Simulation summary

* exit-channel complex of the gas-phase TaI₅ + AlH₃ → TaHI₄ + AlH₂I ligand exchange, spin multiplicity 1: ωB97X-D3(BJ) scissile Ta–I bond distance 4.76 angstrom, Mayer bond order (MBO) of the Ta–I bond cleaved during the reaction 0.02, scissile Al–H bond distance 2.12 angstrom, Mayer bond order (MBO) of the Al–H bond cleaved during the reaction 0.11, Ta–H distance (bond formed in the reaction) 1.76 angstrom, Mayer bond order of the new Ta–H bond made by the reaction 0.80
* reactant-side complex (gas-phase ligand exchange, TaI₅ + SiH₃N(CH₃)₂ → Ta(N(CH₃)₂)I4 + SiH₃I), spin multiplicity 1: ωB97X-D3(BJ) scissile Ta–I bond distance 2.68 angstrom, Mayer bond order (MBO) of the Ta–I bond cleaved during the reaction 1.17, scissile Si–N bond distance 1.81 angstrom, Mayer bond order (MBO) of the Si–N bond cleaved during the reaction 0.86, Ta–N distance (bond formed in the reaction) 2.49 angstrom, Mayer bond order of the new Ta–N bond made by the reaction 0.33
* protonolysis reaction TaI₅(g) + HCOOH(g) → Ta(HCOO)I₄(g) + HI(g): ωB97X-D3(BJ) Ta–I bond distance (reacting bond, first reactant) 2.61 angstrom, Mayer bond order of the first reactant's reacting tantalum–iodine bond 1.26, Hirshfeld stockholder charge of the first reactant's tantalum atom 0.34 e, H–O bond length (reacting bond, second reactant) 0.97 angstrom, Mayer bond order of the reacting H-O bond in the second reactant 0.95
* exchange reaction TaI₅(g) + AlCl₃(g) → TaClI₄(g) + AlCl₂I(g): ωB97X-D3(BJ) Ta–I bond distance (reacting bond, first reactant) 2.61 angstrom, Mayer bond order of the first reactant's reacting tantalum–iodine bond 1.26, Hirshfeld stockholder charge of the first reactant's tantalum atom 0.34 e, Al–Cl bond length (reacting bond, second reactant) 2.07 angstrom, Mayer bond order of the reacting Al-Cl bond in the second reactant 1.27, Hirshfeld charge on Al in the second reactant 0.54 e
* protonolysis reaction TaCl₅(g) + HI(g) → TaCl₄I(g) + HCl(g): ωB97X-D3(BJ) length of the newly formed Ta–I bond in the first product 2.61 angstrom, Mayer bond order of the new Ta-I bond in the first product 1.27, Hirshfeld charge of Ta in the first product 0.54 e, distance between the newly bonded H and Cl atoms in the second product 1.28 angstrom, Mayer bond order (MBO) of the newly formed H–Cl bond in the second product 0.99
* insertion reaction TaI₅ + SiCl₂ → Ta(SiCl₂I)I₄ in the gas phase: ωB97X-D3(BJ) Ta–I bond distance (reacting bond, first reactant) 2.61 angstrom, Mayer bond order of the first reactant's reacting tantalum–iodine bond 1.26, Hirshfeld stockholder charge of the first reactant's tantalum atom 0.34 e
* gaseous TaI⁺, quartet, cation of: tantalum monoiodide: ωB97X-D3(BJ) Ta–I interatomic distance 2.495 angstrom
* intermediate complex in the ligand exchange TaI₅ + AlH(CH₃)₂ → TaHI₄ + Al(CH₃)₂I in the gas phase, 2S+1 = 1, both reactant-side and product-side bonds present: ωB97X-D3(BJ) scissile Ta–I bond distance 2.86 angstrom, Mayer bond order (MBO) of the Ta–I bond cleaved during the reaction 0.70, scissile Al–H bond distance 1.72 angstrom, Mayer bond order (MBO) of the Al–H bond cleaved during the reaction 0.33, Ta–H distance (bond formed in the reaction) 1.86 angstrom, Mayer bond order of the new Ta–H bond made by the reaction 0.54